First-principles data

the gas-phase dissociative electron attachment e⁻ + Ru(C2H4)(CO)3 → Ru(CO)3⁻ + C2H4
functional: r2SCAN-D4//ωB97X-D3(BJ)
remark: not checked against measurements
Eth (thermochemical, 0 K): -0.39 eV

gas-phase dissociative electron attachment e⁻ + Si(NMe2)2(NEtMe) → Si(NMe2)2 + NEtMe⁻
functional: PBE0-D3(BJ)//ωB97X-D3(BJ)
remark: not checked against measurements
Eth (thermochemical, 0 K): 1.52 eV

the gas-phase dissociative ionization e⁻ + Ru(C4H6) → Ru⁺ + 1,3-C4H6 + 2 e⁻, ligand: butadiene
functional: CCSD(T)//ωB97X-D3(BJ)
remark: not checked against measurements; a large triples correction; an atom's spin-orbit lowering may be too small
Eth (thermochemical, 0 K): 9.68 eV

appearance of I⁺ from gaseous AlHI2 under electron impact (co-products: AlHI + 2 e⁻)
functional: B2GP-PLYP-D3(BJ)//ωB97X-D3(BJ)
remark: not checked against measurements
Eth (thermochemical, 0 K): 13.73 eV

gas-phase dissociative ionization e⁻ + ZrPhCl3 → ZrPhCl2⁺ (rearranged) + Cl + 2 e⁻
functional: PBE0-D3(BJ)//ωB97X-D3(BJ)
remark: not checked against measurements
Eth (thermochemical, 0 K): 11.69 eV

gas-phase ion-pair formation e⁻ + Ge(NHMe)(NEtMe) → Ge(NEtMe)⁻ + NHMe⁺ (rearranged) + e⁻
functional: r2SCAN-D4//ωB97X-D3(BJ)
remark: not checked against measurements; a ground state's spin is unsure
Eth (thermochemical, 0 K): 8.82 eV

the gas-phase dissociative ionization e⁻ + GeF4(OH2) → GeF4 + H2O⁺ + 2 e⁻
functional: B2GP-PLYP-D3(BJ)//ωB97X-D3(BJ)
remark: not checked against measurements
Eth (thermochemical, 0 K): 12.74 eV

gas-phase dissociative electron attachment e⁻ + Nb(O)Me3 → Nb(O)Me2⁻ + CH3
functional: ωB97M-V//ωB97X-D3(BJ)
remark: not checked against measurements; a ground state's spin is unsure
Eth (thermochemical, 0 K): 2.05 eV

gas-phase dissociative electron attachment e⁻ + SeEtF → SeF + C2H5⁻
functional: CCSD(T)//ωB97X-D3(BJ)
remark: not checked against measurements
Eth (thermochemical, 0 K): 2.92 eV

gas-phase dissociative ionization e⁻ + TaF5(PMe3) → TaF4(PMe3) + F⁺ + 2 e⁻
functional: B2GP-PLYP-D3(BJ)//ωB97X-D3(BJ)
remark: not checked against measurements
Eth (thermochemical, 0 K): 23.64 eV

appearance of Br⁺ from gaseous AlCl2Br under electron impact (co-products: AlCl2 + 2 e⁻)
functional: ωB97M-V//ωB97X-D3(BJ)
remark: not checked against measurements
Eth (thermochemical, 0 K): 15.94 eV

electron-attachment-induced fragmentation of vapor-phase FeI(CO)2 into Fe(CO)2⁻ and neutral I
functional: CCSD(T)//ωB97X-D3(BJ)
remark: not checked against measurements; a ground state's spin is unsure
Eth (thermochemical, 0 K): 1.96 eV

gas-phase dissociative electron attachment e⁻ + TeMe(SMe) → Te(SMe)⁻ + CH3
functional: ωB97M-V//ωB97X-D3(BJ)
remark: not checked against measurements
Eth (thermochemical, 0 K): 0.22 eV

the gas-phase dissociative electron attachment e⁻ + Ru(EtCp)Et(CO) → Ru(EtCp)Et⁻ + CO
functional: ωB97M-V//ωB97X-D3(BJ)
remark: not checked against measurements; far from the other functionals
Eth (thermochemical, 0 K): 1.62 eV

the gas-phase dissociative ionization e⁻ + BH(AsH3) → B(AsH3)⁺ + H + 2 e⁻
functional: r2SCAN-D4//ωB97X-D3(BJ)
remark: not checked against measurements; a ground state's spin is unsure; a species has a lower, rearranged form; the neutral has a lower form
Eth (thermochemical, 0 K): 10.92 eV

dissociative electron attachment to gas-phase MoOF4 yielding O⁻ and MoF4
functional: ωB97M-V//ωB97X-D3(BJ)
remark: not checked against measurements; unsure, as CCSD(T) disagrees
Eth (thermochemical, 0 K): 4.10 eV